With optB86b-vdW, we obtain for an antiparallel bilayer of PtS2 sliding from AbC AcB to AbC BaC stacking (sites lettered from the bottom, anions in capitals) (remark: not checked against measurements) a max. interlayer shear stress of 565 MPa.

With LDA, we obtain for a parallel bilayer of GaSe-type AlS on GaS sliding from AbbA BccB to AbbA CaaC stacking (sites lettered from the bottom, anions in capitals, strained to a common lattice) (remark: not checked against measurements) a peak interlayer shear stress (out of AbbA CaaC stacking) of 289 MPa.

Calculations on a bilayer of GaSe-type GaInSe2 (Se-In-Ga-Se from the bottom) on SnSe2 sliding from AbC AbbA to AbC BccB stacking (sites lettered from the bottom, anions in capitals, strained to a common lattice) with r2SCAN+rVV10 (remark: not checked against measurements; the shear stress is rough) yield a peak interlayer shear stress (out of AbC AbbA stacking) of 294 MPa.

Calculations on a bilayer of GaSe-type Ga2SSe (S-Ga-Ga-Se from the bottom) on HfS2 sliding from AbC AbbA to AbC BccB stacking (sites lettered from the bottom, anions in capitals, strained to a common lattice) with r2SCAN+rVV10 (remark: not checked against measurements; the shear stress is rough) yield a peak interlayer shear stress (out of AbC AbbA stacking) of 372 MPa.

Calculations on the AcBbA BcCaB to AcBbA CaAbC sliding transition in a bilayer of α-In2Se3-type In2S3 with the fourfold sides facing (sites lettered from the bottom, anions in capitals) with rev-vdW-DF2 (remark: not checked against measurements; a layer's own planes slip at some shifts, so it may keep its form only by symmetry) yield a max. interlayer shear stress of 333 MPa.

With r2SCAN+rVV10, we obtain for a bilayer of WSSe (Se-W-S from the bottom) on WSSe (S-W-Se from the bottom) sliding from AbA BcB to AbA CaC stacking (under a vertical pressure of 8 GPa, sites lettered from the bottom, anions in capitals) (remark: not checked against measurements) a max. interlayer shear stress of 1616 MPa, a single-layer 2D elastic constant C11 of 145.4 N/m and a single-layer 2D elastic constant C12 of 30.0 N/m.

Calculations on an antiparallel bilayer of CdI2-type ZnBr2 on HfSe2 sliding from AbC AcB to AbC BaC stacking (sites lettered from the bottom, anions in capitals, strained to a common lattice) with r2SCAN+rVV10 (remark: not checked against measurements; rough, as the fitted sliding curve is poor; the shear stress is rough) yield a τ_max for interlayer sliding out of AbC AcB stacking of 291 MPa.

With LDA, we obtain for a bilayer of GaSe-type GaInS2 (S-Ga-In-S from the bottom) on ZrS2 sliding from AbC AbbA to AbC BccB stacking (sites lettered from the bottom, anions in capitals, strained to a common lattice) (remark: not checked against measurements) a peak interlayer shear stress (out of AbC AbbA stacking) of 530 MPa.

With LDA, we obtain for a parallel bilayer of GaSe-type InS on ZrSe2 sliding from AbC AbbA to AbC BccB stacking (sites lettered from the bottom, anions in capitals, strained to a common lattice) (remark: not checked against measurements) a peak interlayer shear stress (out of AbC AbbA stacking) of 537 MPa.